Within r2SCAN+rVV10, K2SmP2S7 [C2] is found to have an avg. on-site spring constant k of K of 25 N/m, an avg. on-site spring constant k of Sm of 130 N/m, an avg. on-site spring constant k of P of 393 N/m and an avg. on-site spring constant k of S of 147 N/m.
high-pressure cubic PdF₂ was studied in DFT-r2SCAN, where its avg. on-site spring constant k of Pd equals 214 N/m and its avg. on-site spring constant k of F equals 102 N/m.
Within DFT-r2SCAN, Cs2Li2TiO4 [P-1] is found to have an avg. on-site spring constant k of Cs of 46 N/m, an avg. on-site spring constant k of Li of 77 N/m, an avg. on-site spring constant k of Ti of 585 N/m and an avg. on-site spring constant k of O of 175 N/m.
LaIr2Ge2 [P4/nmm] was studied in DFT-r2SCAN, where its avg. on-site spring constant k of La equals 95 N/m, its avg. on-site spring constant k of Ir equals 174 N/m and its avg. on-site spring constant k of Ge equals 167 N/m.
Ga₂VMoO₆ [C2/c, No. 15] was studied in r2SCAN+U, where its avg. on-site spring constant k of Ga equals 372 N/m, its avg. on-site spring constant k of V equals 290 N/m, its avg. on-site spring constant k of Mo equals 358 N/m and its avg. on-site spring constant k of O equals 245 N/m.
Within DFT-r2SCAN, TiAs [P63/mmc] is found to have an avg. on-site spring constant k of Ti of 147 N/m and an avg. on-site spring constant k of As of 183 N/m.
Within DFT-r2SCAN, Ca3(SeO4)(TeO3)2 [P21] is found to have an avg. on-site spring constant k of Ca of 123 N/m, an avg. on-site spring constant k of Te of 530 N/m, an avg. on-site spring constant k of Se of 934 N/m and an avg. on-site spring constant k of O of 231 N/m.
KGe2V3O9 [P63/mmc] was studied in r2SCAN+U, where its avg. on-site spring constant k of K equals 33 N/m, its avg. on-site spring constant k of Ge equals 557 N/m, its avg. on-site spring constant k of V equals 319 N/m and its avg. on-site spring constant k of O equals 247 N/m.
Within r2SCAN+rVV10, α-HgI₂ [P4₂/nmc, No. 137] is found to have an avg. on-site spring constant k of Hg of 64 N/m and an avg. on-site spring constant k of I of 58 N/m.
CuAlGeS₄ [I4̄, No. 82] was studied in DFT-r2SCAN, where its avg. on-site spring constant k of Cu equals 65 N/m, its avg. on-site spring constant k of Al equals 200 N/m, its avg. on-site spring constant k of Ge equals 254 N/m and its avg. on-site spring constant k of S equals 161 N/m.
Ag₂VO₂(AsO₄) [P1̄, No. 2] was studied in DFT-r2SCAN, where its avg. on-site spring constant k of Ag equals 67 N/m, its avg. on-site spring constant k of V equals 576 N/m, its avg. on-site spring constant k of As equals 735 N/m and its avg. on-site spring constant k of O equals 251 N/m.
Within r2SCAN+rVV10, o'-P2O5 [Pnma] is found to have an avg. on-site spring constant k of P of 1021 N/m and an avg. on-site spring constant k of O of 434 N/m.